1. underdense amorphous InGaZnO4 of density 5.53 g/cm³, O atom (bonded to 3 In and 1 Zn at 1.98 to 2.40 Å), quenched structure 6, no defects: HSE06 on r2SCAN geometries (remark: such values missed their lab check; a learned potential made the glass) ¹⁷O quadrupole coupling constant (C_Q) 4.14 MHz